{"formula": "HCl adsorbed on the Al-terminated RuAl(100) surface pre-covered by 5.6 Cl nm⁻²", "case": "surface cell area 1.07 nm²", "xc": "rev-vdW-DF2", "remark": "an adsorbed state may be short-lived; the search may have missed a lower arrangement of the layer", "q_Bader(ads) [e]": -0.14, "ΔΦ_ads [eV]": -0.25, "highest harmonic wavenumber of the adsorbate [cm-1]": 1560}
{"formula": "Si2Cl6/α-cristobalite SiO2(101) with 4.9 F nm⁻²", "case": "non-dissociative adsorption, θ = 0.61 nm⁻²", "xc": "r2SCAN+rVV10", "total Bader charge summed over the adsorbate atoms, net of nuclear charge [e]": 0.04, "E_vac(after adsorption) − E_vac(before adsorption) [eV]": -0.05}